When AlB2P3O12 (C2) is calculated with r²SCAN, of the electrons alone, at long wavelengths, the index of refraction (n) is 1.608 and the birefringence is 0.014.